[RPBE//rev-vdW-DF2] reaction Ru(Me-amd)2(CO)2* → Ru(Me-amd)(CO)2* + Me-amd* on Ru(0001) precovered with 10.1 H per nm², 1.59 nm² cell, Me-amd: N,N'-dimethylacetamidinate (remark: the search may have missed a lower arrangement of the layer; DFT didn't follow the whole path; the reactant is unbound in this method, so this means little): reaction barrier measured from the adsorbed reactant = 0.17 eV
[optB88-vdW//rev-vdW-DF2] *HCOOH → *HCOO + *H on Mo(110) predosed with bromine to 5.3 atoms nm⁻², simulation cell of 1.12 nm² in the surface plane (remark: the same calculation in rev-vdW-DF2 missed its lab check on clean surfaces' barriers; the layer rearranges into a higher form than its reference, and a lower one may exist): reaction barrier measured from the adsorbed reactant = 0.46 eV, reverse barrier referenced to the products adsorbed separately = 1.58 eV, E_TS(covered) − E_TS(clean), both relative to the gas phase = 0.46 eV